{"compound": "a-InGaZnO4 (6.9 OH/nm²)", "system": "loss peak (mostly the O-H stretch of OH bonded to Ga and In) in the infrared difference spectrum (after less before, reacting groups only, field normal to the surface, 20 cm-1 line width) of the step O-H* + SiH3(NiPr2) → O-SiH3* + HNiPr2, 1.2 nm² cell", "method": "r2SCAN+rVV10", "remark": "such values missed their lab check in r2SCAN+rVV10; one small patch, and a learned potential made the glass; the product may have lower forms", "harmonic wavenumber [cm-1]": 3767}